Computed values

| Formula | Space group | Case | Functional | Result |
|---|---|---|---|---|
| AlIn2ScN4 | Cm | - | DFT-PBE | calculated direct band gap 1.308 eV |
| Bi6TeSe5 | P3m1 | (0001) plane strained biaxially by -1% | PBE+D3(BJ) | total energy per atom referenced to zero strain 1.456 meV atom⁻¹; average of the two in-plane principal stresses (tension taken as positive) -0.776 GPa |